crystal; symmetry; system; functional; remark; result
Ti2Pt2Au2InAl; P-4m2; on the lattice of Ti2Pt2Cu2InAl; DFT-LDA; -; density of states within about 0.2 eV of the Fermi level 0.587 states/eV per atom
monoclinic Sn2TeS2; C2/m, monoclinic; -; DFT-LDA; -; energy of formation -0.37 eV/atom
hcp nickel; -; +3% shear strain between [1-100] and [11-20]; PBEsol+DMFT; -; "largest lasting moment of a d shell in the paramagnet 0.338 μB; largest instantaneous moment of a d shell 1.041 μB; mass enhancement of the quasiparticles 2.317"
RbLi2F3; Immm; -; BLYP; -; energy of formation -2.99 eV/atom
rhombohedral Pb2Zn3S3Se2; R3m, rhombohedral; -; DFT (PBEsol); doubtful; "mean electronic relative permittivity 8.355; long-wavelength refractive index (mean over directions) 2.890"
IrRhZnAl; F-43m; -1.6% biaxial strain in the (110) plane; HSEsol+SOC; -; computed band gap 0.00 eV
monoclinic Sn6STe5; C2/m, monoclinic; on the lattice of Pb6STe5; DFT (PBEsol); -; "mean distance to the nearest neighbour 3.122 Å; mean distance from the Sn site to its 6 nearest neighbours 3.178 Å"
Cs3Ag3P2; R-3m; -; PET-OMAD-S (machine-learned potential); -; "elastic constant C44 11.22 GPa; Poisson's ratio (Hill average) 0.320; longitudinal speed of sound in a polycrystal 2.509 km/s; transverse speed of sound in a polycrystal 1.290 km/s; elastic Debye temperature 138.2 K"
trigonal AgTlGeBr6; P312, trigonal; -; DFT (PBEsol); doubtful: the gap is so narrow that the bands may be inverted; mean electron mass 0.90 m_e
Ti3AlCN; P-3m1; -; hybrid DFT (HSE06); doubtful: it includes the strain energy of another functional's geometry; energy of formation -1.19 eV/atom
orthorhombic Sr2ZnO3; Immm, orthorhombic; -; SevenNet-l3i5 (machine-learned potential); -; bulk modulus 87 GPa
orthorhombic IrCoGeSi; Pmn2_1, orthorhombic; -; optB86b-vdW; -; volume 13.9 Å³/atom
cubic ZnYScAl; F-43m, cubic; -; DFT (PBEsol); -; volume 20.4 Å³/atom
Pt2Ag3; R-3m; -; r2SCAN+rVV10; -; energy of formation -0.07 eV/atom
orthorhombic Ca3SiS; Imma, orthorhombic; -; DFT (PBEsol); -; energy of formation -1.03 eV/atom
rhombohedral CdGaPSe; R3m, rhombohedral; -; GAM; -; mean electron mass 0.07 m_e
orthorhombic RaAu2Br6; Immm, orthorhombic; -; PET-MAD-S 1.6 (machine-learned potential); -; bulk modulus 27 GPa
orthorhombic Y2MnFe3Al4C2; Fmmm, orthorhombic; -; DFT (PBEsol); -; volume 13.4 Å³/atom
rhombohedral LaNi2Sn; R-3m, rhombohedral; -; DFT (r2SCAN); -; phonon-limited resistivity at 300 K 32.0 μΩ cm
orthorhombic LiFeCl4; Cmmm, orthorhombic; -; DFT (PBEsol); doubtful: it relaxed to a cell whose proportions differ from the given one's by over 8%; "highest zone-centre vibration of the computed cell 345.1 cm⁻¹; largest spin moment on one atom 3.709 μB"
tetragonal MoRu2RhAl2; P4mm, tetragonal; -; DFT (r2SCAN); -; "density 9.209 g/cm³; mean distance to the nearest neighbour 2.581 Å; lattice constant a 2.938 Å; lattice constant c 9.503 Å; mean distance from the Mo site to its 14 nearest neighbours 2.851 Å"
SeO3; Pnna; -; DFT-LDA; -; computed band gap 1.00 eV
trigonal BaSrCa2O2S2; P3m1, trigonal; -; r2SCAN+D3(BJ); -; volume 24.3 Å³/atom
K3F2Cl; P-3m1; -; hybrid DFT (HSE06); -; "density 2.283 g/cm³; mean distance to the nearest neighbour 2.803 Å; lattice constant a 4.012 Å; lattice constant c 9.952 Å; mean distance from the K site to its 6 nearest neighbours 2.856 Å"
monoclinic SrCd2Br5Cl; Cm, monoclinic; -; AM05; doubtful; hole mass (harmonic mean over directions) 2.694 m_e
Li2CdSnBr6; R3; -; DFT (PBEsol); -; computed smallest direct gap 2.561 eV
monoclinic KLa2NbO6; C2/m, monoclinic; -1.5% biaxial strain in the (010) plane; hybrid DFT (HSE06); -; "longest distance from La to its first shell of neighbours 2.607 Å; strain normal to the (010) plane 0.796 %"
monoclinic Li2Ga2S3Se; C2, monoclinic; +4.5% shear strain between [001] and [010]; DFT (r2SCAN); -; "energy relative to the unstrained cell 3.378 meV/atom; shear stress 1.159 GPa"
hexagonal Na3Ba3P2Sb; P-62m, hexagonal; -; DFT (PBEsol); -; energy of formation -0.82 eV/atom
cubic BeZn3Te4; P-43m, cubic; +0.75% biaxial strain in the (111) plane; DFT (PBEsol); -; "energy relative to the unstrained cell 0.918 meV/atom; mean in-plane stress, positive in tension 0.822 GPa"
antiperovskite lithium oxide bromide; Pm-3m, cubic; -; DFT (r2SCAN); -; mean electron mass 0.40 m_e
monoclinic PbO2 (plumbic oxide); C2/m, monoclinic; -; DFT (PBEsol); -; lowest optical phonon at the zone centre (negative if imaginary) 72.73 cm⁻¹